First-principles data

Ba5Bi2O9Cl2 (space group R-3m) was studied in DFT-r2SCAN, where its O p character of the valence band edge equals 96 %. BaZnOS (space group Cmcm) was studied in DFT-r2SCAN, where its O p character of the valence band edge equals 26 %.